Calculated properties

diamond cubic elemental silicon, Ta_Si, charge -1, spin 1, about Td symmetry, nucleus: Ta with 4 Si at 2.49 Å, part of the defect and with the most spin; PBEsol on HSE06 geometries (remark: transition-metal guests' couplings missed their lab check; much of the isotropic part may be the PAW potential's error; the PAW potential made test molecules' isotropic parts too large; the orbital term is left out, and may be large; the isotropic part lacks core polarization); A_iso(¹⁸¹Ta): -27.6 MHz